Calculated properties

wurtzite AlN in P63mc, C on N's site next to a vacancy of Al, net spin 0 μB at charge -2 and 1 μB at charge -3, in a metastable form at charge -2
functional: HSE
remark: the pair isn't bound at some charges; such energies were too low in their lab check
vertical emission energy if radiative (electron capture at charge -2): 1.84 eV
vertical photoionization energy (electron release from charge -3): 3.11 eV
vertical emission energy if radiative (hole capture at charge -3): 2.48 eV
vertical photoionization energy (hole release from charge -2): 3.75 eV

hydroxylated α-cristobalite SiO2(101) (4.9 OH/nm², single silanols), etch step (*O)3Si(CF3) + HCl(g) → (*O)3SiCl + CHF3(g) (HCl replacing CF3), 1.63 nm² cell
functional: transition-state theory on HSE06-D3(BJ)//r²SCAN+rVV10 with a ωB97M-V cluster correction
remark: r2SCAN+rVV10 missed its lab check on barriers
log10 of the rate constant of crossing the barrier in s⁻¹ (from the adsorbed state, 25 °C): -36.7
log10 of the rate constant of crossing the barrier in s⁻¹ (from the adsorbed state, 250 °C): -15.6
log10 of the rate constant of crossing the barrier in s⁻¹ (from the adsorbed state, 600 °C): -4.4

trigonal ditantalum nitride (Ta2N) in #162, Ge diffusion by exchange with a vacancy, on Ta's site, paired with a vacancy of Ta
functional: r²SCAN
remark: not checked against measurements; activation energies built on it missed their lab check
migration barrier (along [001]): 3.89 eV
upper bound on the migration barrier (in all three dimensions): 3.90 eV
top of the highest hop in which the guest moves (above the lowest guest-vacancy pair): 3.89 eV

hexagonal palladium silicide (Pd2Si) in #189, Fe2P-type structure, in tension along [2-1-10], other stresses relaxed
functional: r²SCAN
stiffness of the softest long-wavelength acoustic wave (at 13.8% tensile strain): 3.9 GPa